Calculated properties

We ran r2SCAN on HSE06 geometries on a nearest-neighbor Ge_Al–Ti_Al pair in wurtzite aluminum nitride (charge +1, spin 1/2, about Cs symmetry, nucleus: Al with 4 N at 1.87 to 1.90 Å, 3.16 Å from the atom with the most spin, mean of 2 alike) and found that its quadrupole coupling constant CQ(²⁷Al) is 2.09 MHz and its Voronoi spin population of the atom is 0.004 electrons.